crystal	symmetry	method	mean electron mass [m_e]
InCd2AgSe4	Cm	mBJ	0.16